Computed values

## KHSO4 (P1, No. 1)
r²SCAN results
magnetic moment: 0.00 μB/atom

## Zn2GaB3S8 (P-4, No. 81)
r²SCAN results
magnetic moment: 0.00 μB/atom

## ZnBe2N2 (P42/nmc, No. 137)
r²SCANh results
magnetic moment: 0.00 μB/atom

## CsSrCl3 (Cmcm, No. 63)
r²SCAN results
magnetic moment: 0.00 μB/atom

## NbIr (Pnma, No. 62)
r²SCAN results
magnetic moment: 0.00 μB/atom

## Gd2Y3P4 (C2/m)
PBE results
magnetic moment: 0.00 μB/atom

## Ni3H (P6322)
r²SCAN results
magnetic moment: 0.41 μB/atom

## K2Ba2OTe2 (I4/mmm, No. 139)
r²SCAN+rVV10 results
magnetic moment: 0.00 μB/atom

## Ta4Co5As5 (I-4, No. 82)
r²SCAN results
magnetic moment: 0.00 μB/atom

## stannite-type Cu2CdSnSe4
r²SCAN+rVV10 results
magnetic moment: 0.00 μB/atom

## NbO2Br (Pnma, No. 62)
r²SCAN+rVV10 results
magnetic moment: 0.00 μB/atom

## KCrZr2O6 (P2/m)
r²SCAN+U results
remark: the magnetic order is undecided
magnetic moment: 0.30 μB/atom

## Cs2CdI4 (I-42m, No. 121)
r²SCAN results
magnetic moment: 0.00 μB/atom

## RbKMgF4 (I4mm, No. 107)
PBE0 results
magnetic moment: 0.00 μB/atom

## Cr4Se4Cl3F (R3m, No. 160)
r²SCAN results
magnetic moment: 0.00 μB/atom

## PdF4 (I-4, No. 82)
r²SCAN results
magnetic moment: 0.00 μB/atom

## Sm2Mg5Ni2Cd (P4/m, No. 83)
r²SCAN results
remark: 4f moments left out
magnetic moment: 0.00 μB/atom

## Na5Al4F17 (Immm, No. 71)
r²SCAN results
magnetic moment: 0.00 μB/atom

## Y2Ti2O5S2 (I4/mmm)
HSE06 results
magnetic moment: 0.00 μB/atom

## zircon-type CeSiO4
r²SCAN+U results
magnetic moment: 0.00 μB/atom

## BaPb(BO3)2 (R-3)
PBE results
magnetic moment: 0.00 μB/atom

## LiAg3SeS (P-6m2, No. 187)
r²SCAN results
magnetic moment: 0.00 μB/atom

## YbBiO4 (I41/a, No. 88)
HSE06 results
magnetic moment: 0.00 μB/atom

## FeScO3 (Pnma, No. 62)
r²SCAN+rVV10 results
magnetic moment: 0.00 μB/atom